When a-InGaZnO₄ containing one V_O (168-atom supercell, sample 8, EF at the CBM, referenced to ½O₂) is calculated with HISS (remark: a learned potential made the glass; not checked against measurements; corrected for the glass's own relaxation), the site-minimum formation energy, charge +2 is 3.16 eV.